DFT results

We ran B2GP-PLYP-D3(BJ)//ωB97X-D3(BJ) on the gas-phase dissociative ionization e⁻ + ZnCl(acac) → ZnCl + acac⁺ (rearranged) + 2 e⁻ (acac: acetylacetonato) (remark: not checked against measurements) and found that its 0 K thermochemical limit for the reaction is 12.57 eV.